First-principles data

Task: estimate the r²SCAN+rVV10 result for adsorbed XeF2 on clean RuAl(110) (coverage 1.00 per nm², reacted: split into Xe (on Ru), F (on Al) and F (on Al and Ru), 2 Xe-F bonds opened) (remark: this method missed its lab check).
Answer: reactive adsorption energy from the gas (negative if exothermic) -6.48 eV